{"compound": "francium rubidium silver telluride FrRbAg2Te2", "space_group": "P-3m1, trigonal", "method": "AM05", "formation energy per atom [eV atom⁻¹]": -0.6}
{"compound": "lithium aluminum lead oxide LiAlPb2O6", "space_group": "R3, rhombohedral", "method": "DFT (LDA)", "remark": "doubtful: it includes the strain energy of another functional's geometry", "formation energy per atom [eV atom⁻¹]": -1.9}
{"compound": "intermetallic BaAu2Cu3", "space_group": "P6/mmm, hexagonal", "method": "DFT (LDA)", "formation energy per atom [eV atom⁻¹]": -0.2}
{"compound": "CsRbSrSe2O8", "space_group": "R3m", "method": "MS1", "formation energy per atom [eV atom⁻¹]": -1.6}
{"compound": "molybdenum aluminum germanide Mo6AlGe", "space_group": "Pm-3, cubic", "method": "DFT-PBEsol", "formation energy per atom [eV atom⁻¹]": -0.2}
{"compound": "Ni6Ga4AlTl", "space_group": "I4/mmm", "method": "vdW-DF2", "remark": "doubtful: it includes the strain energy of another functional's geometry", "formation energy per atom [eV atom⁻¹]": 0.1}
{"compound": "KY2NbO6", "space_group": "C2/m", "method": "r²SCAN+D3(BJ)", "remark": "doubtful: it includes the strain energy of another functional's geometry", "formation energy per atom [eV atom⁻¹]": -3.4}
{"compound": "Zr4BN3", "space_group": "Pm-3m, cubic", "method": "PET-OMAD-S (machine-learned potential)", "formation energy per atom [eV atom⁻¹]": -1.7}
{"compound": "TaPt", "space_group": "Amm2", "method": "DFT (LDA)", "remark": "doubtful: it includes the strain energy of another functional's geometry", "formation energy per atom [eV atom⁻¹]": -0.5}
{"compound": "Al4SeS5", "space_group": "P1", "method": "PET-OMAD-S+D3(BJ) (machine-learned potential)", "formation energy per atom [eV atom⁻¹]": -1.1}
{"compound": "sodium ruthenium bromide Na2RuBr6", "space_group": "R-3, rhombohedral", "method": "DFT (r2SCAN)", "remark": "doubtful: it includes the strain energy of another functional's geometry", "formation energy per atom [eV atom⁻¹]": -1.1}
{"compound": "intermetallic AuAgIn4", "space_group": "P4/mmm, tetragonal", "method": "DFT (r2SCAN)", "formation energy per atom [eV atom⁻¹]": -0.2}
{"compound": "intermetallic TiPdNiGa", "space_group": "F-43m, cubic", "method": "DFT-PBEsol", "formation energy per atom [eV atom⁻¹]": -0.6}
{"compound": "intermetallic VFePtPd", "space_group": "I-4m2, tetragonal", "method": "DFT (r2SCAN)", "remark": "doubtful", "formation energy per atom [eV atom⁻¹]": -0.3}
{"compound": "CaZn3S2Se2", "space_group": "R3m", "method": "r²SCAN+rVV10", "formation energy per atom [eV atom⁻¹]": -1.1}
{"compound": "aluminum vanadate", "space_group": "P2/c, monoclinic", "method": "MS0", "formation energy per atom [eV atom⁻¹]": -2.8}
{"compound": "AgH2N", "space_group": "P-421m, tetragonal", "method": "rVV10", "formation energy per atom [eV atom⁻¹]": 0.2}
{"compound": "niobium diphosphide", "space_group": "C2/m, monoclinic", "method": "DFT (LDA)", "remark": "doubtful: it includes the strain energy of another functional's geometry", "formation energy per atom [eV atom⁻¹]": -0.8}
{"compound": "Ga2Al2AsSb3", "space_group": "P3m1", "method": "PET-MAD-S 1.6 (machine-learned potential)", "formation energy per atom [eV atom⁻¹]": -0.3}
{"compound": "lead scandium niobate", "space_group": "P4/mmm, tetragonal", "method": "DFT (r2SCAN)", "formation energy per atom [eV atom⁻¹]": -2.5}
{"compound": "intermetallic Ca2Y4Pt5Au", "space_group": "I4/mmm, tetragonal", "method": "DFT (r2SCAN)", "formation energy per atom [eV atom⁻¹]": -1.1}
{"compound": "K2HSI", "space_group": "P21/m, monoclinic", "method": "r²SCAN+D3(BJ)-ATM", "formation energy per atom [eV atom⁻¹]": -1.3}
{"compound": "RbGaAsH", "space_group": "P3m1", "method": "WC", "formation energy per atom [eV atom⁻¹]": -0.4}
{"compound": "Ta2Nb3VAsP5", "space_group": "Cm, monoclinic", "method": "AM05", "remark": "doubtful: it includes the strain energy of another functional's geometry", "formation energy per atom [eV atom⁻¹]": -0.9}